{"formula": "isolated F atom on unsupported monolayer WS₂ (1H phase) with one upper-surface S vacancy", "case": "site it lands in, approaching from the top", "xc": "r2SCAN+rVV10", "harmonic wavenumber of the guest with the sheet held still (highest mode) [cm-1]": 392, "harmonic wavenumber of the guest with the sheet held still (2nd highest mode) [cm-1]": 325, "harmonic wavenumber of the guest with the sheet held still (3rd highest mode) [cm-1]": 247}
{"formula": "one Si atom on unsupported pristine single-layer graphene", "case": "at the top of the permeation barrier", "xc": "r2SCAN+rVV10", "remark": "bonds of the sheet break open", "harmonic wavenumber of the guest with the sheet held still (highest mode) [cm-1]": 485, "harmonic wavenumber of the guest with the sheet held still (2nd highest mode) [cm-1]": 403, "harmonic wavenumber of the guest with the sheet held still (3rd highest mode) [cm-1]": 178}
{"formula": "one B atom on free-standing h-BN monolayer with a four-atom pore (one N plus its three neighbours removed) lined by 6 substitutional O", "case": "where the atom lands", "xc": "r2SCAN+rVV10", "harmonic wavenumber of the guest with the sheet held still (highest mode) [cm-1]": 1206, "harmonic wavenumber of the guest with the sheet held still (2nd highest mode) [cm-1]": 469, "harmonic wavenumber of the guest with the sheet held still (3rd highest mode) [cm-1]": 306}
{"formula": "one Br atom on suspended monolayer graphene with a mono-H-terminated V6 vacancy (6 terminated rim atoms)", "case": "at the top of the permeation barrier", "xc": "r2SCAN+rVV10", "harmonic wavenumber of the guest with the sheet held still (highest mode) [cm-1]": 179, "harmonic wavenumber of the guest with the sheet held still (2nd highest mode) [cm-1]": 171}
{"formula": "single F atom on free-standing monolayer 1H-WSe₂ with two Se vacancies, one per face, as close together as possible", "case": "where the atom lands", "xc": "r2SCAN+rVV10", "harmonic wavenumber of the guest with the sheet held still (highest mode) [cm-1]": 381, "harmonic wavenumber of the guest with the sheet held still (2nd highest mode) [cm-1]": 313, "harmonic wavenumber of the guest with the sheet held still (3rd highest mode) [cm-1]": 279}
{"formula": "single Cl atom on a pristine freestanding 1H-WSe₂ monolayer", "case": "at the top of the permeation barrier", "xc": "r2SCAN+rVV10", "remark": "bonds of the sheet break open; new bonds form within the sheet", "harmonic wavenumber of the guest with the sheet held still (highest mode) [cm-1]": 332, "harmonic wavenumber of the guest with the sheet held still (2nd highest mode) [cm-1]": 238}